DFT results

The etch step (*Si)2(*SiH)Si(CH3) + H2O(g) → (*Si)2Si(CH3)(OH) + *SiH2 (H2O breaking the Si-Si dimer bond) on H-terminated Si(100)-(2×1) (one H per dimer atom) (supercell cross-section 1.18 nm²) was studied in transition-state theory on rev-vdW-DF2//r²SCAN+rVV10 (remark: r2SCAN+rVV10 missed its lab check on barriers), where its log10 of the reaction rate per free site in s⁻¹ from the gas phase at 1 Torr and 25 °C equals -19.7, its log10 of the reaction rate per free site in s⁻¹ from the gas phase at 1 Torr and 250 °C equals -10.4, its log10 of the reaction rate per free site in s⁻¹ from the gas phase at 1 Torr and 600 °C equals -5.3, its log10 k (k in s⁻¹, reaction from the adsorbed state, 25 °C) equals -13.4 and its log10 k (k in s⁻¹, reaction from the adsorbed state, 250 °C) equals -3.3.